{"formula": "α-GeTe", "case": "point defect Sc_Ge", "xc": "r2SCAN+rVV10", "net atomic charge of Sc from Bader analysis, defect charge state +1 [e]": 1.66}
{"formula": "clean bixbyite Sc₂O₃(111)", "case": "top Sc atom (originally bonded to 5 O) carrying 1 CF3COO (the surface has 1 H on its O atoms), 1.67 nm² surface cell", "xc": "r2SCAN+rVV10", "remark": "a state may be metastable", "Bader charge q of the scandium atom [e]": 2.12, "total ligand charge from Bader analysis [e]": -0.84, "outward displacement Δz of the scandium atom [Å]": 0.13, "shortest bond distance from the Sc atom to the surface [Å]": 2.02, "number of surface atoms still bonded to the Sc atom": 5}
{"formula": "ScF3(100) at its fivefold site", "case": "top Sc atom (originally bonded to 5 F) carrying 3 OCH3 (the surface has 3 F fewer), 1.62 nm² cell", "xc": "r2SCAN+rVV10", "remark": "a state may be metastable", "Bader charge q of the scandium atom [e]": 2.21, "total ligand charge from Bader analysis [e]": -1.99, "outward displacement Δz of the scandium atom [Å]": 0.02, "shortest bond distance from the Sc atom to the surface [Å]": 2.00, "number of surface atoms still bonded to the Sc atom": 3}
{"formula": "clean GaN(0001)-2×2 with Ga adatoms", "case": "neutral Sc atom on Ga's site, 1.05 nm² cell", "xc": "r2SCAN+rVV10", "Bader charge of the Sc atom (in an adatom's place) [e]": 1.21, "Bader charge of the Sc atom (in the top atomic layer (a site that bears an adatom)) [e]": 1.81, "Bader charge of the Sc atom (in the top atomic layer (a threefold site)) [e]": 1.88, "Bader charge of the Sc atom (in the third atomic layer) [e]": 1.88, "Bader charge of the Sc atom (in the fifth atomic layer) [e]": 1.90}
{"formula": "rutile TiO2", "sg": "P42/mnm", "case": "Sc on Ti's site", "xc": "r2SCAN", "net atomic charge of Sc from Bader analysis, defect charge state +1 [e]": 2.10, "net atomic charge of Sc from Bader analysis, defect charge state -1 [e]": 2.12}
{"formula": "low quartz (O₂Si)", "case": "point defect Sc_Si", "xc": "r2SCAN", "remark": "this charge state isn't settled", "net atomic charge of Sc from Bader analysis, defect charge state +2 [e]": 2.12, "net atomic charge of Sc from Bader analysis, defect charge state -1 [e]": 2.10}
{"formula": "adsorbate-free InN(112̄0)", "case": "reaction Sc (adatom) + In (top layer) → Sc (top layer) + In (adatom) (incorporation of an adatom), 1.40 nm² surface cell", "xc": "r2SCAN+rVV10", "Bader charge of the Sc atom (as an adatom) [e]": 1.23, "Bader charge of the Sc atom (in the top layer) [e]": 1.86}